DFT results

N2H4* → 2 NH2* on Cl-precovered Ir(111) (7.8 Cl/nm²), 1.03 nm² surface supercell
functional: rev-vdW-DF2
remark: this method missed its lab check on clean surfaces' barriers; the search may have missed a lower arrangement of the layer; any barrier to entering the layer is left out; the saddle is mainly another motion than the bond's breaking
saddle-point energy with respect to the gaseous reactant: -1.13 eV

polar orthorhombic (Pca21) Hf0.5Zr0.5O2 with Al on 6.25% of the cation sites and P on 6.25% of the cation sites, stress-free, one quasi-random Hf14Zr14Al2P2O64 cell, single domain, axis 1 the long one and 3 along the polarization as counted from fluorite
functional: DFT (LDA)
remark: not checked against measurements; functionals disagree widely
effective piezoelectric coefficient d33,f of a clamped film along c: -2.34 pm/V

rhodium silicide (Pnma, #62), Ca solute, chemical potentials bounded by the elemental phases or spontaneous vacancy formation, competing compounds not considered
functional: RPBE on r2SCAN geometries
remark: the same calculation in r2SCAN missed its lab check; this route is in doubt
Q (V_Si mechanism, equilibrium, Rh-rich, from the most stable site): 1.87 eV
activation energy for Si-vacancy-mediated diffusion at equilibrium under Si-rich conditions, referenced to the most stable site: 4.30 eV

α-cristobalite SiO2(101) with a single-silanol density of 4.9 nm⁻², reaction Ta-O-H* + LaCp3 → Ta-O-La(C5H5)2* + CpH (next cycle's ligand exchange; following O-H* + TaCl5 → O-TaCl4* + HCl and then O-TaCl4* + H2O → O-TaCl3(OH)* + HCl and then O-TaCl3(OH)* + H2O → O-TaCl2(OH)2* + HCl and then O-TaCl2(OH)2* + H2O → O-TaCl(OH)3* + HCl and then O-TaCl(OH)3* + H2O → O-Ta(OH)4* + HCl; the grafted Ta is bonded to one O and one OH of the surface), 1.63 nm² surface cell
functional: transition-state theory on rev-vdW-DF2//r2SCAN+rVV10
remark: r2SCAN+rVV10 missed its lab check on barriers; the products lie above the transition state
log10 k for the surface reaction of the adsorbed reactant (k in s⁻¹, 100 °C): 10.3
log10 k for the surface reaction of the adsorbed reactant (k in s⁻¹, 200 °C): 10.7
log10 k for the surface reaction of the adsorbed reactant (k in s⁻¹, 300 °C): 10.9
log10 k for the surface reaction of the adsorbed reactant (k in s⁻¹, 400 °C): 11.1

bare Ta(110), reaction SiCl4 → SiCl3* + Cl* (dissociative adsorption), 1.23 nm² cell
functional: r2SCAN+rVV10
remark: this method missed its lab check on barriers
transition-state energy relative to the adsorbed state: 0.11 eV
saddle-point energy relative to the separated reactants: -0.40 eV
overall barrier height, largest energy difference between any state and a later, higher one: 0.11 eV

amorphous In-Ga-Zn oxide (In:Ga:Zn = 4:1:1), O atom (bonded to 2 In, 1 Ga and 1 Zn; 2.66 Å from the defect) at interstitial H (charge +1; as a hydroxyl; nearest metals Zn at 2.4 Å, Zn at 2.5 Å, In at 2.6 Å, Ga at 2.6 Å and Ga at 2.8 Å)
functional: HSE06 on r2SCAN geometries
remark: such values missed their lab check; a learned potential made the glass
C_Q(¹⁷O): 2.74 MHz

rhodium aluminide (Pm-3m, #221), La diffusion by exchange with a vacancy, substitutional on the Al site, paired with V_Al
functional: DFT (r2SCAN)
remark: this method missed its lab check; an upper bound
activation energy of diffusion at a fixed vacancy concentration: 1.66 eV

nickel at the Σ19 (331)[1-10] symmetric tilt grain boundary in face-centered cubic copper, on the Cu site under the strongest compression, 1 solute/1.11 nm²
functional: DFT (r2SCAN)
remark: this method missed its lab check
segregation energy ΔE_seg from a bulk Cu substitutional site (negative if bound): -0.04 eV